Calculated properties

* HfZrO4 (#7), H_i-Ti_Hf complex, polar orthorhombic phase, Hf and Zr in alternate (001) planes, charge -3, spin 1, about C1 symmetry, nucleus: Hf with 7 O at 2.06 to 2.23 Å, 3.47 Å from the atom with the most spin: r2SCAN on HSE06 geometries (remark: hardly checked against measurements for such a metal; the isotropic part lacks core polarization) ¹⁷⁷Hf isotropic hyperfine parameter a_iso 5.50 MHz, ¹⁷⁷Hf dipolar HFC A_dip (A∥ = A_iso + 2A_dip) -0.17 MHz
* ferroelectric orthorhombic HfO2, Ti_Hf-Al_Hf complex, charge 0, spin 1/2, about C1 symmetry, nucleus: Hf with 7 O at 2.05 to 2.29 Å, 3.57 Å from the atom with the most spin: r2SCAN on HSE06 geometries (remark: a lower, rearranged state exists; the electron may be partly the host's own; the isotropic part lacks core polarization) ¹⁷⁷Hf isotropic hyperfine parameter a_iso -9.33 MHz, ¹⁷⁷Hf dipolar HFC A_dip (A∥ = A_iso + 2A_dip) 0.34 MHz